Crystal; Space group; System; Functional; Remark; Log10 of the vacancies per host atom needed to trap half of the I (100 °C); Log10 of the vacancies per host atom needed to trap half of the I (400 °C); Log10 of the vacancies per host atom needed to trap half of the I (800 °C)
IrSi; Pnma; I trapped at a vacancy of Si; PBEsol on rescaled r2SCAN geometries; "not checked against measurements; the lowest interstitial has a host atom off its site, which may take a high barrier to reach; the small cell strains the interstitial, raising its energy"; -73.4; -40.5; -25.3
IrAl; Pm-3m; iodine trapped by the iridium vacancy; PBEsol on rescaled r2SCAN geometries; "not checked against measurements; the real crystal is probably full of vacancies, unlike this ideal one; the small cell strains the interstitial, raising its energy"; -86.7; -47.9; -30.0